PtSeSn (Pca2_1) by r2SCAN+rVV10 → energy of formation -0.65 eV/atom